Calculated properties

Se on Ru's site at the intrinsic stacking fault on (111) in Ru in Fm-3m was studied in PBEsol on rescaled r2SCAN geometries (VASP) (remark: not checked against measurements; the reference site may not be converged), where its segregation energy at the site closest to the fault plane (negative = bound) equals 0.605 eV and its segregation energy at the lowest-energy site near the fault (negative = bound) equals -0.017 eV.